When tetragonal RhPdP (P4/nmm) is calculated with DFT (r2SCAN), the relative energy of the half-Heusler form is 62 meV per atom.